First-principles data

PtLiO2 (C2/m, no. 12); r2SCAN; site magnetic moment (max.): 0.27 μB; saturation magnetic polarisation Js: 0.00 T; ferromagnetic stabilization energy relative to the lowest competing magnetic order: -100 meV per magnetic atom
Sr2ZnAs2 (Pmmn); r2SCAN+rVV10; calculated density: 4.85 g/cc; energy above the convex hull of competing phases: 6 meV atom⁻¹; cohesive energy of the solid: 3.49 eV per atom